{"formula": "Cu", "sg": "Fm-3m", "case": "randomly placed Ge atoms on Cu sites, 12.0 per 100 lattice sites", "xc": "r2SCAN on PBEsol geometries", "g(E_F), electronic density of states per atom at the Fermi level [states/(eV atom)]": 0.28}
{"formula": "scandium trialuminide", "sg": "Pm-3m", "case": "rhodium atoms randomly occupying aluminum lattice sites, Al-site fraction 4%, overall site fraction 2.9/100", "xc": "PBEsol", "g(E_F), electronic density of states per atom at the Fermi level [states/(eV atom)]": 0.36}